Crystal  Space group  Method  Lowest zone-center optical phonon frequency (negative if imaginary) [cm-1]
TiRuHfN₃  P3m1  MACE-MPA-0 (machine-learned potential)  74.37
ordered ZnS₀.₅Se₀.₅  P6₃mc  PBEsol  39.43
NiRu₃Si₄  Pm  SevenNet-0 (machine-learned potential)  98.53
ZnHf₃  Pmm2  PBE  54.60